Within PBEsol on HSE06 geometries, the Mn-Zn pair (Mn(Ga)–Zn(Ga)) in wurtzite gallium nitride [P6₃mc] (charge +1, spin 1, about Cs symmetry, nucleus: Ga with 4 N at 1.93 to 2.02 Å, 3.2 Å from the atom with the most spin, mean of 2 alike) is found to have a quadrupole coupling eQVzz/h of ⁶⁹Ga of 22.8 MHz and a net spin on the atom (in its Voronoi cell) of 0.010 electrons.

Within DD-PBE0 on HSE06 geometries, interstitial C (Cᵢ) in monoclinic gallium oxide (charge +1, spin 1/2, about C1 symmetry, nucleus: Ga with 6 O at 1.92 to 2.07 Å, 2.68 Å from the atom with the most spin) (remark: this charge is never the stable one) is found to have a quadrupole coupling eQVzz/h of ⁶⁹Ga of -13.8 MHz and a net spin on the atom (in its Voronoi cell) of 0.013 electrons.

The Ga-Cu pair (Ga(Al)–Cuᵢ) in alpha-alumina (charge +3, spin 1, about C1 symmetry, nucleus: Ga with 6 O at 1.85 to 2.20 Å, part of the defect, 3.78 Å from the atom with the most spin) was studied in HSE06 hybrid DFT, where its quadrupole coupling eQVzz/h of ⁶⁹Ga equals 17.6 MHz, its field-gradient asymmetry η equals 0.63, its net spin on the atom (in its Voronoi cell) equals 0.002 electrons and its net d spin on the atom (in its PAW sphere) equals 0.002 electrons.

Within PBEsol on HSE06 geometries, the Ga-Sc pair (Ga(Hf)–Sc(Hf)) in HfZrO₄ (HZO) [Pc] (polar orthorhombic phase, Hf and Zr in alternate (001) planes, charge -1, spin 1/2, about C1 symmetry, nucleus: Ga with 6 O at 1.98 to 2.06 Å, part of the defect, 2.0 Å from the atom with the most spin) (remark: this charge is never the stable one) is found to have a quadrupole coupling eQVzz/h of ⁶⁹Ga of 11.4 MHz and a net spin on the atom (in its Voronoi cell) of -0.007 electrons.

Within DD-PBE0 on HSE06 geometries, Ga on Mg's site next to Ti on Mg's site in MgO [Fm-3m] (charge 0, spin 1/2, about C2v symmetry, nucleus: Ga with 4 O at 2.08 to 2.24 Å, part of the defect, 2.62 Å from the atom with the most spin) (remark: this charge is never the stable one) is found to have a quadrupole coupling eQVzz/h of ⁶⁹Ga of -37.1 MHz and a net spin on the atom (in its Voronoi cell) of -0.062 electrons.